First-principles data

Q: What does r²SCAN give for As₂O₂Se [I4/mmm]?
A: The lowest optical phonon at the zone centre (negative if imaginary) is -253.2 cm⁻¹.

Task: estimate the r²SCAN+D3(BJ) result for α-SeO₂.
Answer: lowest optical phonon at the zone centre (negative if imaginary) 47.66 cm⁻¹

Q: What does PBEsol give for MgZnHfO4 [Imma]?
A: The lowest optical phonon at the zone centre (negative if imaginary) is 66.31 cm⁻¹, the mean electronic relative permittivity is 4.104 and the long-wavelength refractive index (mean over directions) is 2.026.

Q: What does MACE-MPA-0 (machine-learned potential) give for PdNiSb [F-43m]?
A: The lowest optical phonon at the zone centre (negative if imaginary) is 112.0 cm⁻¹.

Q: What does PET-OMat-S (machine-learned potential) give for MoCo₂ [Immm]?
A: The lowest optical phonon at the zone centre (negative if imaginary) is 135.9 cm⁻¹.

Task: estimate the rigid-ion Morse (force field) result for NiSnO₃ [R3c] (remark: not the ground state).
Answer: lowest optical phonon at the zone centre (negative if imaginary) 144.4 cm⁻¹

Q: What does PBEsol give for LaInO₃ [P6₃/mmc] (-1% uniaxial strain along [11-20])?
A: The lowest optical phonon at the zone centre (negative if imaginary) is 67.87 cm⁻¹, the mean electronic relative permittivity is 4.607 and the long-wavelength refractive index (mean over directions) is 2.146.

Q: What does PBEsol give for SrZnSi₂N₄ [I-4]?
A: The lowest optical phonon at the zone centre (negative if imaginary) is 144.9 cm⁻¹, the mean electronic relative permittivity is 5.733, the long-wavelength refractive index (mean over directions) is 2.394 and the birefringence (extraordinary less ordinary index) is -0.109.

Task: estimate the PBEsol result for LuO₂ [P-1].
Answer: lowest optical phonon at the zone centre (negative if imaginary) 57.08 cm⁻¹

Task: estimate the PBEsol result for Ge₅Si₃ [Cm].
Answer: lowest optical phonon at the zone centre (negative if imaginary) 66.55 cm⁻¹

Q: What does HSE06 give for VNb₂W₃ [P4/mmm]?
A: The lowest optical phonon at the zone centre (negative if imaginary) is 57.30 cm⁻¹.

Task: estimate the vdW-DF result for CuO [P4₂/mmc] (on the lattice of AgO).
Answer: lowest optical phonon at the zone centre (negative if imaginary) 107.6 cm⁻¹

Task: estimate the MACE-MPA-0 (machine-learned potential) result for ZnRuGa [Cmcm].
Answer: lowest optical phonon at the zone centre (negative if imaginary) 39.64 cm⁻¹

Task: estimate the SevenNet-0 (machine-learned potential) result for AuIn [P6₃/mmc].
Answer: lowest optical phonon at the zone centre (negative if imaginary) 41.30 cm⁻¹

Task: estimate the LDA result for α-Li₃BN₂ (at 15 GPa).
Answer: lowest optical phonon at the zone centre (negative if imaginary) 61.30 cm⁻¹

Task: estimate the PET-OMat-S (machine-learned potential) result for Cd₃ZnS₃Te [P3m1] (+3% biaxial strain in the (0001) plane, other dimensions held).
Answer: lowest optical phonon at the zone centre (negative if imaginary) 29.89 cm⁻¹